| formula | case | method | remark | total energy of the uncleaved crystal at matching strain relative to that of undeformed monoclinic bulk (space group P21/c) [meV per cation] |
|---|---|---|---|---|
| slab model of the tetragonal ZrO2 (100) surface (P42/nmc, free-standing, 8 cation layers) | indexed on a 3.6 × 3.6 × 5.2 Å cell, at -3% biaxial strain, bare | PBEsol on r2SCAN+rVV10 geometries | not checked against measurements | 122.8 |
| freestanding (111)-oriented nonpolar Pbcn HfO2 thin film with a thickness of 5 cation layers | indexed on a 4.9 × 5.7 × 5.2 Å cell, at -3% biaxial strain, bare | r2SCAN+rVV10 | not checked against measurements | 184.6 |
| a free-standing (100) film of 8 cation layers cut from tetragonal (P42/nmc) Hf0.5Zr0.5O2 | indexed on a 3.6 × 3.6 × 5.2 Å cell, Hf and Zr in alternate planes, at -3% biaxial strain, bare | one-shot HSE06 on r2SCAN+rVV10 orbitals and geometries | not checked against measurements | 146.7 |